First-principles data

Ca-doped polar orthorhombic ZrO2 (Pca2₁) with Ca on 3.12% of cation sites and charge-compensating vacancies on 1.56% of O sites, (001) film, 0% biaxial strain, Zr31CaO63 SQS cell, single domain, axis 1 = long axis, axis 3 ∥ P (fluorite reference) | DFT (LDA) (remark: not checked against measurements) | clamped-film piezoelectric coefficient d33,f along the film normal -4.36 pm/V
polar orthorhombic Hf0.5Zr0.5O2 (space group Pca2₁), (001) film, +1% biaxial strain, Hf16Zr16O64 SQS cell, single domain, axis 1 = long axis, axis 3 ∥ P (fluorite reference) | DFT (r2SCAN) (remark: not checked against measurements) | clamped-film piezoelectric coefficient d33,f along the film normal -4.56 pm/V